Formula & Space group & Method & Result & experimental value \\
\hline
PtMgTe & F$\bar{4}$3m & DFT (r2SCAN) & mass per unit volume 8.98 g/cc; cohesive energy of the solid 3.95 eV per atom; density of states at the Fermi level 0.135 per eV per atom & - \\
FeTiGe & F$\bar{4}$3m & DFT (r2SCAN) & mass per unit volume 6.12 g/cc; cohesive energy of the solid 4.62 eV per atom; density of states at the Fermi level 0.51 per eV per atom & - \\
Zr$_{4}$RaS$_{8}$ & R$\bar{3}$m & DFT (r2SCAN) & mass per unit volume 3.87 g/cc; decomposition energy ΔE$_{d}$ (compound minus competing phases) -1 meV atom⁻¹; cohesive energy of the solid 5.63 eV per atom; density of states at the Fermi level 0.38 per eV per atom & - \\
LiBiC$_{2}$O$_{6}$ & Pmc2$_{1}$ & DFT (r2SCAN) & mass per unit volume 4.61 g/cc; decomposition energy ΔE$_{d}$ (compound minus competing phases) 14 meV atom⁻¹; cohesive energy of the solid 5.21 eV per atom & - \\
LiReN2 & P63/mmc & DFT (r2SCAN) & mass per unit volume 10.04 g/cc; decomposition energy ΔE$_{d}$ (compound minus competing phases) -237 meV atom⁻¹; cohesive energy of the solid 5.34 eV per atom & - \\
Ta$_{3}$B$_{2}$ & P4/mbm & DFT (r2SCAN) & mass per unit volume 14.91 g/cc; decomposition energy ΔE$_{d}$ (compound minus competing phases) -32 meV atom⁻¹; cohesive energy of the solid 7.99 eV per atom; density of states at the Fermi level 0.24 per eV per atom & density 15.01 g/cm³ (D5a, tetragonal) \\
AlS & R3m & r2SCAN+rVV10 & mass per unit volume 2.25 g/cc; decomposition energy ΔE$_{d}$ (compound minus competing phases) 39 meV atom⁻¹; cohesive energy of the solid 4.42 eV per atom & - \\
Li3PdH3 & P4/mmm & DFT (r2SCAN) & mass per unit volume 3.29 g/cc; decomposition energy ΔE$_{d}$ (compound minus competing phases) 8 meV atom⁻¹; cohesive energy of the solid 2.72 eV per atom; density of states at the Fermi level 0.05 per eV per atom & - \\
NbS$_{2}$Cl$_{2}$ & C2/m & r2SCAN+D4 & mass per unit volume 3.44 g/cc; decomposition energy ΔE$_{d}$ (compound minus competing phases) -49 meV atom⁻¹ & density 3.45 g/cm³ (monoclinic, X-ray density) \\
Hg$_{2}$Ti$_{2}$C & P$\bar{3}$m1 & DFT (r2SCAN) & mass per unit volume 10.48 g/cc; cohesive energy of the solid 4.14 eV per atom; density of states at the Fermi level 0.403 per eV per atom & - \\
LaI$_{2}$Br & Cmcm & r2SCAN+rVV10 & mass per unit volume 5.28 g/cc; decomposition energy ΔE$_{d}$ (compound minus competing phases) 7 meV atom⁻¹; cohesive energy of the solid 4.07 eV per atom & - \\
Bi$_{2}$LaO$_{4}$Cl & P4/mmm & r2SCAN+rVV10 & mass per unit volume 7.76 g/cc; decomposition energy ΔE$_{d}$ (compound minus competing phases) -45 meV atom⁻¹; cohesive energy of the solid 5.00 eV per atom & - \\
PdTa$_{5}$Hf$_{2}$ & P4/mmm & DFT-PBE & mass per unit volume 15.19 g/cc; decomposition energy ΔE$_{d}$ (compound minus competing phases) 18 meV atom⁻¹; cohesive energy of the solid 7.32 eV per atom; density of states at the Fermi level 1.07 per eV per atom & - \\
W$_{2}$LiN$_{4}$H$_{3}$ & R3m & vdW-DF3-opt2 & mass per unit volume 8.29 g/cc & - \\
Ti$_{2}$ThO$_{6}$ & C2/c & DFT (r2SCAN) & mass per unit volume 6.43 g/cc; decomposition energy ΔE$_{d}$ (compound minus competing phases) 2 meV atom⁻¹; cohesive energy of the solid 7.21 eV per atom & density 6.462 g/cm³ (α, synthetic, flux method, X-ray diffraction) \\
fluorite-type PtGa2 & Fm-3m & DFT-PBEsol & mass per unit volume 10.71 g/cc; density of states at the Fermi level 0.38 per eV per atom & - \\
V4MoO13 & Pmm2 & DFT (r2SCAN) & mass per unit volume 3.58 g/cc; decomposition energy ΔE$_{d}$ (compound minus competing phases) 20 meV atom⁻¹; cohesive energy of the solid 5.77 eV per atom & - \\
K2B12H3I9 & R3 & DFT (r2SCAN) & mass per unit volume 3.21 g/cc; decomposition energy ΔE$_{d}$ (compound minus competing phases) -14 meV atom⁻¹; cohesive energy of the solid 4.10 eV per atom & - \\
Ga4SnS4 & I-4 & r2SCAN+rVV10 & mass per unit volume 4.14 g/cc; decomposition energy ΔE$_{d}$ (compound minus competing phases) 99 meV atom⁻¹; cohesive energy of the solid 3.69 eV per atom & - \\
SrO$_{2}$H$_{2}$ & P$\bar{3}$m1 & r2SCAN+rVV10 & mass per unit volume 3.25 g/cc; decomposition energy ΔE$_{d}$ (compound minus competing phases) 23 meV atom⁻¹; cohesive energy of the solid 4.44 eV per atom & - \\
CaSnAsBr3 & P3m1 & r2SCAN+rVV10 & mass per unit volume 4.09 g/cc; decomposition energy ΔE$_{d}$ (compound minus competing phases) 58 meV atom⁻¹; cohesive energy of the solid 3.51 eV per atom & - \\
CoTe$_{2}$ & R$\bar{3}$m & r2SCAN+rVV10 & mass per unit volume 7.57 g/cc; decomposition energy ΔE$_{d}$ (compound minus competing phases) 37 meV atom⁻¹; cohesive energy of the solid 3.49 eV per atom; density of states at the Fermi level 0.45 per eV per atom & CoTe2 (marcasite, Pnnm): density 8 g/cm³ (from X-ray cell), cohesive energy 3.1 eV per atom (atomization enthalpy at 298 K, emf cell) \\
GaSc$_{3}$Br$_{3}$ & Pm$\bar{3}$m & r2SCAN+rVV10 & mass per unit volume 4.54 g/cc; decomposition energy ΔE$_{d}$ (compound minus competing phases) 83 meV atom⁻¹; cohesive energy of the solid 4.17 eV per atom; density of states at the Fermi level 0.27 per eV per atom & - \\
SnPtSr & Pnma & DFT (r2SCAN) & mass per unit volume 9.11 g/cc; decomposition energy ΔE$_{d}$ (compound minus competing phases) -36 meV atom⁻¹; cohesive energy of the solid 4.51 eV per atom; density of states at the Fermi level 0.39 per eV per atom & - \\